| formula | space group | case | functional | remark | defect formation enthalpy ΔHf [eV] |
|---|---|---|---|---|---|
| monoclinic Ga5InAs5Sb | Pm | neutral gallium-site vacancy (site 5 of 5), 24-atom simulation cell, with respect to the elemental phases | HSE06 | doubtful: it includes the strain energy of another functional's geometry | 3.06 |
| tetragonal ScMg7 | I4/mmm | neutral magnesium on the scandium site, magnesium-rich, 72 atoms/cell | AM05 | doubtful: it includes the strain energy of another functional's geometry | 0.32 |